First-principles data

Q: What does r²SCAN on r²SCAN+rVV10 geometries give for an F atom (bonded to Pt of the surface; one of 2 alike) of reacted F2 (split into 2 × F (on Pt)) on bare Pt(111) (coverage 0.94 per nm²) (remark: other products may be lower)?
A: The ground-state q_Bader(F) is -0.53 e, the net Bader charge of the core-ionized fluorine atom, core-hole charge included is 0.01 e and the increase in the adsorbate's Bader electron population with the core hole (an overestimate of the charge transfer) is 0.48.

Task: estimate the r²SCAN on r²SCAN+rVV10 geometries result for an F atom (bonded to B, and to Hf of the surface) of intact adsorbed BF3 on aminated m-HfO2(001) surface with bridging NH2 and bridging OH coverages of 3.8 and 3.8 nm⁻², respectively (adsorbed at an areal density of 0.95/nm²) (remark: the surface is metastable, as it has a lower form).
Answer: ground-state q_Bader(F) -0.84 e, net Bader charge of the core-ionized fluorine atom, core-hole charge included -0.04 e and increase in the adsorbate's Bader electron population with the core hole (an overestimate of the charge transfer) 0.15

Q: What does r²SCAN on r²SCAN+rVV10 geometries give for an F atom (bonded to C; one of 6 alike) of intact adsorbed hexafluoroacetylacetone (enol) on bare Ta(110) (coverage 0.81 per nm²)?
A: The ground-state q_Bader(F) is -0.67 e, the net Bader charge of the core-ionized fluorine atom, core-hole charge included is 0.04 e, the increase in the adsorbate's Bader electron population with the core hole (an overestimate of the charge transfer) is 0.45 and the difference between the highest and lowest initial-state F 1s shifts of like atoms is 0.46 eV.

Q: What does r2SCAN meta-GGA give for F trapped at a vacancy of Al in Ta2AlC (P63/mmc) (F next to 2 Al and 2 Ta)?
A: The QTAIM atomic charge q(F) is -0.97 e and the F Bader volume is 11.1 Å³.